Simulation summary

A complex of substitutional O on the As site and a Ga-site vacancy (OAs–VGa) in cubic GaAs (charge 0, spin 1, about Cs symmetry, nucleus: As with 3 Ga at 2.44 to 2.46 Å, with the most spin, mean of 2 alike) was studied in r2SCAN on HSE06 geometries, where its quadrupole coupling eQVzz/h of ⁷⁵As equals 52.7 MHz and its net spin on the atom (in its Voronoi cell) equals 0.368 electrons.
A complex of substitutional As on the Si site and an O-site vacancy (AsSi–VO) in α-quartz SiO2 in P3221 (charge 0, spin 1/2, about C1 symmetry, nucleus: As with 3 O at 1.77 to 1.78 Å, part of the defect, 2.93 Å from the atom with the most spin) was studied in DFT-HSE06, where its quadrupole coupling eQVzz/h of ⁷⁵As equals -172 MHz, its field-gradient asymmetry η equals 0.17, its net spin on the atom (in its Voronoi cell) equals 0.170 electrons, its net s spin on the atom (in its PAW sphere) equals 0.067 electrons, its net p spin on the atom (in its PAW sphere) equals 0.024 electrons and its net d spin on the atom (in its PAW sphere) equals 0.010 electrons.